Formula  Symmetry  System  Functional  Remark  Substitutional energy [eV]
Pt-Cu compound PtCu₆  R-3m, rhombohedral  substitutional Au on the Pt site (AuPt), 1 in 4  r²SCAN+SOC  doubtful: it includes the strain energy of another functional's geometry  0.4
monoclinic Sr₂SiO₄  -  substitutional Ga on the Si site (GaSi), 1 in 4  MACE-MPA-0 (machine-learned potential)  -  5.1
ordered Sn₀.₂₅Ge₀.₇₅O₂  C2, monoclinic  substitutional In on the Ge site (InGe) (site 2 of 2), 1 in 6  SevenNet-l3i5 (machine-learned potential)  -  2.8
Sr6TaO8  Fm-3m  Ca substituting for Sr, 1 in 12  PET-OMat-S (machine-learned potential)  -  -0.2